Simulation summary

GGA-PBEsol run on BaZrHf2O7 (space group C2), on the lattice of BaZrTi2O7 finished: mean electron mass = 0.49 electron masses
rVV10 run on C6H8Al2O4 (space group P-1), at p = 4.5 GPa finished: longest distance from Al to its first shell of neighbours = 1.933 Å, change in volume = -14.04 %
LDA run on HfTiNbSn (space group P4mm) finished: energy of formation = -0.3 eV per atom
HSE06+D3 run on C6H16O14 (space group P-1), at p = 8 GPa finished: longest distance from H to its first shell of neighbours = 1.020 Å, change in volume = -14.42 %
EAM (force field) run on Ti2CoAl5 (space group P4/mmm) finished: shear modulus (Hill average) = 38.16 GPa, Young's modulus (Hill average) = 100.7 GPa, elastic constant C11 = 160.7 GPa, elastic constant C12 = 50.04 GPa, elastic constant C13 = 74.29 GPa, elastic constant C33 = 117.5 GPa
GGA-PBEsol run on Be2Ge2PSbAs2 (space group P1), 58% unlike-species pairs, P1 ordering (remark: doubtful: it relaxed to a cell whose proportions differ from the given one's by over 8%) finished: energy of formation = -0.1 eV per atom
HSE12s run on SmBaGe2 (space group Cmcm) finished: calculated band gap = 0.0 eV
PBEsol+D3(BJ) run on K2CaSe2 (space group P-3m1), biaxially strained by +0.8% in the (10-10) plane finished: mean electron mass = 0.24 electron masses
GGA-PBEsol run on FeSbO4 (space group I41md), biaxially strained by -1.2% in the (001) plane finished: energy relative to the unstrained cell = 2.925 meV/atom, mean in-plane stress, positive in tension = -3.594 GPa
GGA-PBEsol run on CsClF2 (space group R-3m) (remark: doubtful) finished: hole mass (harmonic mean over directions) = 3.966 m_e
HSE run on Cu2MgF8 (space group I422) finished: energy of formation = -1.9 eV per atom
GW (G₀W₀@r2SCAN) run on C10H10O4Te2 (space group P-1), at p = 1.5 GPa finished: calculated band gap = 4.3 eV